DFT results

DFT (r2SCAN) predicts that intermetallic HfNbReRu (F4̄3m, no. 216) has a formation energy of -0.5 eV per atom.
DFT (r2SCAN) predicts that CsTaS₃ (cesium tantalum sulfide) (P6₃mc, no. 186) has a formation energy of -1.4 eV per atom.
r2SCAN+rVV10 gives Mo₃Te₂S₄ (Cmcm, no. 63) a formation energy of -0.8 eV per atom.
DFT (r2SCAN) gives NaPdH₂ (sodium palladium hydride) (P4/mmm, no. 123) a formation energy of -0.3 eV per atom.
DFT (r2SCAN) predicts that Ra2GaPN4 (I-4) has a formation energy of -0.8 eV per atom.
hybrid DFT (HSE06) predicts that Ca₂CdSb₂ (calcium cadmium antimonide) (Cmc2₁, no. 36) has a formation energy of -0.9 eV per atom.
DFT (r2SCAN) predicts that intermetallic Ni₇Zn₉ (P4/mmm, no. 123) has a formation energy of -0.2 eV per atom.
DFT (r2SCAN) predicts that Ge₂AsSeCl₃ (Pm, no. 6) has a formation energy of -0.7 eV per atom.
DFT (r2SCAN) gives Zr₂CoP (zirconium cobalt phosphide) (Pmmn, no. 59) a formation energy of -1.0 eV per atom.
DFT (r2SCAN) gives LiGeSb (F-43m) a formation energy of -0.1 eV per atom.
DFT (r2SCAN) gives ScPO₄ (scandium orthophosphate) (Cmcm, no. 63) a formation energy of -3.1 eV per atom.
DFT (r2SCAN) predicts that Ti6H (P-31m) has a formation energy of -0.1 eV per atom.